Crystal; Symmetry; System; lab value; Functional; Remark; Result
NaLiTe; Pnma; (010) surface, 9.1 Å film; -; PBEsol; -; calculated bandgap energy 2.07 eV
Rb2RuI6(111) surface; Fm-3m; 12.7 Å film; -; r2SCAN; -; "mean nearest-neighbour (NN) spacing 2.973 Å; z_max − z_min of the slab's atomic positions 9.728 Å; shortest interatomic distance 2.702 Å"
SrMgLaIn; F-43m; -; -; PET-OMAD-S (machine-learned potential); -; "isotropic shear modulus μ (Hill approximation) 16.94 GPa; aggregate Young's modulus Y (VRH) 43.73 GPa; c11 43.94 GPa; c12 30.23 GPa; c44 30.53 GPa; ν (Hill average) 0.291"
La2Rh5B4; Fmmm; Co replacing Rh (site 1 of 3), 1 in 15; -; HSE06; -; density of states within about 0.4 eV of the Fermi energy 0.262 states/eV per atom
Mg7InSn2; I4/mmm; -; -; HSEsol; -; density of states within about 0.4 eV of the Fermi energy 0.202 states/eV per atom
Mn2Pd3Au6; C2/m; -; -; r²SCAN-L; -; total magnetic moment per atom 0.79 μ_B/atom
BaPtSnGe2; I4mm; Ag substituting for Pt, 1 in 5; -; LDA; doubtful: it includes the strain energy of another functional's geometry; ΔE_sub 1.44 eV
In3Ga3PSb5; Pmm2; neutral antisite P on the Sb sublattice (site 1 of 3), 24-atom cell; -; PBEsol; -; density of states within about 0.4 eV of the Fermi energy 0.069 states/eV per atom
Ca3IrIn3Ge2(10-10) surface; P-62m; 6.3 Å film; -; r²SCAN+SOC; -; work function Φ 3.53 eV
Co5Al; P-62m; neutral Co monovacancy (next to 3 Al and 9 Co), 36-atom cell, Al-rich; -; PET-OMat-S (machine-learned potential); -; defect formation energy 1.29 eV
Eu2CN2Cl2(010) surface; C2/m; 10.3 Å film; -; r2SCAN; -; total magnetic moment per atom 2.00 μ_B/atom
BaSnBi2; -; (001) film, about 9 Å thick (on the ordered crystal's own axes), with As for the outermost Bi; -; PBEsol+D3(BJ); doubtful: the cells may differ in a second way, such as a distortion that only some of them made, so their differences needn't come from the stated change; work function Φ 3.79 eV
CoNi2CuAl4; R-3m; -; -; HSE06; -; density of states within about 0.4 eV of the Fermi energy 0.264 states/eV per atom
Hf3Ni2Ge3; Cmcm; -; -; optB86b-vdW; -; density of states within about 0.4 eV of the Fermi energy 0.536 states/eV per atom
B2 VRu; Pm-3m; Pb substituting for Ru, 1 in 16; -; r2SCAN; -; "lattice parameter along the a axis 3.009 Å; average bond length at the dopant site (8 nearest neighbors) 2.715 Å; relative change in volume per atom 2.333 %"
Li2Cu2TeO6; C2/m; neutral Cu monovacancy, 33-atom cell; -; HSE06; -; "total magnetic moment per cell 1 μ_B; highest spin magnetic moment among all atomic sites 0.746 μ_B"
CuBiO2; C2/m; -; -; r2SCAN; -; volume per atom 17.2 A^3/atom
La5Si3O; Fmmm; Sb replacing Si (9-fold site), 1 in 12; -; SevenNet-0 (machine-learned potential); -; ΔE_sub -0.76 eV
Ca5LaN4(100) surface; C2/m; 22.7 Å film; -; LDA; -; specific surface energy 0.68 J/m^2
Ga2SiS; I-42d; -; -; LDA; -; "calculated maximum bandgap in the neighbourhood of the Fermi energy 1.253 eV; calculated energy gap between occupied and unoccupied states 1.253 eV"
Pt2Ag3; R-3m; -; -; PBEsol; without LO-TO splitting; highest Γ-point phonon frequency 184 cm⁻¹
Ta2W; Cmcm; -; -; PBEsol; -; ΔHf -0.07 eV/atom
NaTl2AlF6; Fm-3m; -; -; HSEsol+SOC; -; calculated smallest valence-to-conduction band gap at the same k-point 5.354 eV
cubic Y2O3; Ia-3; -; formation enthalpy -1905.3 kJ/mol (298 K); r2SCAN; -; ΔHf -3.89 eV/atom
AuCu2InS4; I-42m; neutral Cu monovacancy, 32-atom cell; -; r²SCAN+SOC; doubtful: the average over energy may be far from the value at the Fermi level itself, and can even change the other way; density of states within about 0.4 eV of the Fermi energy 0.606 states/eV per atom
Ba2AgO3; Immm; C replacing O (next to 2 Ag), 1 in 15; -; PBEsol; -; density of states within about 0.4 eV of the Fermi energy 0.261 states/eV per atom
Sn4Ge3; P1; -; -; rev-vdW-DF2; -; density of states within about 0.4 eV of the Fermi energy 0.137 states/eV per atom
Y2C electride(11-20) surface; R-3m; 8.9 Å film; -; HSE06; -; density of states within about 0.2 eV of the Fermi energy 0.697 states/eV per atom
aluminate sodalite Cd4Al6O12S; -; neutral antisite Al on the Cd sublattice, 46-atom cell, from the pure elements; -; r²SCAN+rVV10; doubtful: it includes the strain energy of another functional's geometry; defect formation energy -1.55 eV
NbCo5Al4; P4/mmm; -; -; MS1; -; density of states within about 0.4 eV of the Fermi energy 0.374 states/eV per atom
TlO3Br; R3m; -; -; HSE12; -; hole effective mass (harmonic mean over directions) 1.125 mₑ
Ca2In2Bi3; C2/m; -; -; r²SCAN+D3(BJ)+SOC; doubtful: it includes the strain energy of another functional's geometry; ΔHf -0.50 eV/atom